a Ga2Si2O7(110) slab (C2/m, no. 12) (thickness t = 14.5 Å) was studied in HISS, where its theoretical electronic band gap equals 6.2 eV.
Experiment gives CsH (Fm-3m) a band gap of 4.4 eV (at zero pressure). Within hybrid DFT (HSE06), a CsH(10-10) slab (P63/mmc, no. 194) (thickness t = 11.2 Å) is found to have a theoretical electronic band gap of 2.3 eV.
Zn3SSeTe (Imm2, no. 44) was studied in HSE06@PBE, where its theoretical electronic band gap equals 2.0 eV.
Within hybrid DFT (HSE06), a SrAuP(001) slab (P213, no. 198) (thickness t = 13.1 Å) is found to have a theoretical electronic band gap of 0.5 eV.
a Nb3CN2(110) slab (P21, no. 4) (thickness t = 8.8 Å) was studied in hybrid DFT (HSE06), where its theoretical electronic band gap equals 0.0 eV.
a SrAgTeF(100) slab (P4/nmm, no. 129) (thickness t = 4.3 Å) was studied in hybrid DFT (HSE06), where its theoretical electronic band gap equals 1.6 eV.
A (110) thin film of Zr3RhN (ca. 9 Å thick, in the ordered crystal's own setting, outermost Zr sites occupied by Hf) was studied in MS0, where its theoretical electronic band gap equals 0.0 eV.
Sr4ZnCdO6 (C2/m, no. 12) was studied in DSH, where its theoretical electronic band gap equals 3.1 eV.
a CoNiCu2(11-20) slab (P-6m2, no. 187) (thickness t = 3.7 Å) was studied in hybrid DFT (HSE06), where its theoretical electronic band gap equals 0.0 eV.
Within hybrid DFT (HSE06), an YWC2(110) slab (Pnma, no. 62) (thickness t = 4.3 Å) is found to have a theoretical electronic band gap of 0.0 eV.
The (11-20) surface of GaBN2 (P3m1) (8.6 Å film) was studied in hybrid DFT (HSE06), where its theoretical electronic band gap equals 3.3 eV.
a Ta5Mo4Co(110) slab (P4/mmm, no. 123) (thickness t = 9.0 Å) was studied in hybrid DFT (HSE06), where its theoretical electronic band gap equals 0.0 eV.
a GaAl4P4As(100) slab (Imm2, no. 44) (thickness t = 5.8 Å) was studied in N12-SX, where its theoretical electronic band gap equals 0.9 eV.
Within hybrid DFT (HSE06), a (110) thin film of Sc2Au3Ag (thickness ~12 Å, Cu replacing the outermost Ag atoms) is found to have a theoretical electronic band gap of 0.0 eV.
Measurements on bulk HfN (Fm-3m) find a band gap of 0 eV (a metal, no gap). a HfN(10-10) slab (P63/mmc, no. 194) (thickness t = 8.1 Å) was studied in hybrid DFT (HSE06), where its theoretical electronic band gap equals 0.0 eV.
a HfTaGe(001) slab (I4/mmm, no. 139) (thickness t = 14.6 Å) was studied in hybrid DFT (HSE06), where its theoretical electronic band gap equals 0.0 eV.